Calculated properties

Q: What does SevenNet-0 (machine-learned potential) give for the (100) surface plane of Fe5Ir (Cmmm) (6.1 Å slab)?
A: The E_surf is 1.83 J/m^2.

Task: estimate the DFT (r2SCAN) result for the (001) surface of alpha-cristobalite SiO2 (P41212) (12.3 Å film).
Answer: E_surf 2.23 J/m^2
Experiment gives SiO2 (amorphous) a mean surface energy of 0.27 J/m² (surface enthalpy).

Q: What does DFT-PBEsol give for the (010) surface plane of lapieite (CuNiSbS3) (3.7 Å slab)?
A: The E_surf is 0.59 J/m^2.

Q: What does DFT-PBEsol give for the (101) surface plane of Ti3FeIr2 (P4/mmm) (5.6 Å slab)?
A: The E_surf is 2.71 J/m^2.

Task: estimate the r2SCAN+D3(BJ) result for the (10-10) surface of Hf2AlC MAX phase (P63/mmc) (5.6 Å film) (remark: doubtful: it includes the strain energy of another functional's geometry).
Answer: E_surf 2.64 J/m^2

Task: estimate the DFT (r2SCAN) result for the (100) surface of Ba3Pd7In2 (C2/m) (14.0 Å film).
Answer: E_surf 0.87 J/m^2

Task: estimate the WC result for the (111) surface plane of WIr3 (Pm-3m) (8.9 Å slab) (remark: doubtful: it includes the strain energy of another functional's geometry).
Answer: E_surf 2.63 J/m^2

Q: What does HSE12s give for the (010) surface plane of Mg2B (C2/m) (9.4 Å slab) (remark: doubtful: it includes the strain energy of another functional's geometry)?
A: The E_surf is 1.25 J/m^2.

Task: estimate the DFT-PBEsol result for the (10-10) surface of Rh2Ni (P-3m1) (6.8 Å film).
Answer: E_surf 2.65 J/m^2

Task: estimate the DFT-PBEsol result for the (001) surface plane of SrCuGe (P213) (6.5 Å slab).
Answer: E_surf 0.87 J/m^2

Q: What does DFT (r2SCAN) give for the (101) surface plane of EuFe2P2 (I4/mmm) (7.1 Å slab)?
A: The E_surf is 1.21 J/m^2.

Task: estimate the DFT (r2SCAN) result for the (110) surface of VNi2Al (Fm-3m) (6.1 Å film).
Answer: E_surf 2.14 J/m^2

Task: estimate the WC result for the (100) surface plane of KHS (potassium hydrosulfide) (Cmcm) (9.3 Å slab) (remark: doubtful: it includes the strain energy of another functional's geometry).
Answer: E_surf 0.15 J/m^2

Q: What does DFT-PBEsol give for the (110) surface plane of MgTiZn2 (Fm-3m) (4.5 Å slab)?
A: The E_surf is 1.21 J/m^2.

Q: What does SOGGA give for the (11-20) surface plane of HfTiN (P3m1) (9.3 Å slab) (remark: doubtful: it includes the strain energy of another functional's geometry)?
A: The E_surf is 2.53 J/m^2.

Q: What does hybrid DFT (HSE06) give for the (101) surface plane of δ′-dititanium nitride (11.2 Å slab) (remark: doubtful: it includes the strain energy of another functional's geometry)?
A: The E_surf is 2.68 J/m^2.

Q: What does MACE-MPA-0 (machine-learned potential) give for the (110) surface of FeSi (Pm-3m) (5.8 Å film)?
A: The E_surf is 1.78 J/m^2.

Q: What does r2SCAN+rVV10 give for the (110) surface plane of Ta2SnO6 (C2/m) (10.6 Å slab) (remark: doubtful: it includes the strain energy of another functional's geometry)?
A: The E_surf is 0.75 J/m^2.

Task: estimate the hybrid DFT (HSE06) result for the (10-10) surface plane of Y2Cu6Al (P-3m1) (13.9 Å slab) (remark: doubtful: it includes the strain energy of another functional's geometry).
Answer: E_surf 1.27 J/m^2

Q: What does MACE-MPA-0 (machine-learned potential) give for the (010) surface plane of Ag3Zn3Al2 (C2/m) (6.9 Å slab)?
A: The E_surf is 0.67 J/m^2.

Q: What does hybrid DFT (HSE06) give for the (111) surface plane of L12 Pt3In (Pm-3m) (6.9 Å slab) (remark: doubtful: it includes the strain energy of another functional's geometry)?
A: The E_surf is 1.44 J/m^2.

Task: estimate the DFT (LDA) result for the (110) surface plane of MnAgAl2 (P4/mmm) (5.9 Å slab) (remark: doubtful: it includes the strain energy of another functional's geometry).
Answer: E_surf 1.91 J/m^2

Q: What does SevenNet-0 (machine-learned potential) give for the (110) surface plane of La3Ni4Si2 (C2/m) (14.9 Å slab)?
A: The E_surf is 0.99 J/m^2.

Task: estimate the DFT-PBEsol result for the (010) surface plane of Ti3MoC4 (C2/m) (6.1 Å slab).
Answer: E_surf 3.60 J/m^2

Q: What does SOGGA give for the (001) surface plane of NbAu2 (Cmcm) (4.8 Å slab) (remark: doubtful: it includes the strain energy of another functional's geometry)?
A: The E_surf is 1.37 J/m^2.

Q: What does PET-OMat-S (machine-learned potential) give for the (101) surface plane of LaCo2As2 (I4/mmm) (7.5 Å slab)?
A: The E_surf is 0.88 J/m^2.

Q: What does DFT-PBEsol give for the (10-10) surface plane of Sc6FeSe2 (P-62m) (12.7 Å slab)?
A: The E_surf is 0.82 J/m^2.

Task: estimate the SevenNet-0 (machine-learned potential) result for the (11-20) surface plane of Y2SiSe (R-3m) (12.1 Å slab).
Answer: E_surf 1.10 J/m^2

Q: What does rev-vdW-DF2 give for the (001) surface plane of MgRh4Ge6 (I-42m) (9.0 Å slab) (remark: doubtful: it includes the strain energy of another functional's geometry)?
A: The E_surf is 1.37 J/m^2.

Task: estimate the r2SCAN+rVV10 result for the (100) surface of Ca2Ni2Zn (Immm) (4.1 Å film).
Answer: E_surf 1.08 J/m^2

Q: What does hybrid DFT (HSE06) give for the (100) surface plane of Ni3B (trinickel boride) (Cmcm) (4.1 Å slab) (remark: doubtful: it includes the strain energy of another functional's geometry)?
A: The E_surf is 2.63 J/m^2.

Q: What does DFT (r2SCAN) give for the (110) surface of BeHgS2 (I-42d) (7.7 Å film)?
A: The E_surf is 0.40 J/m^2.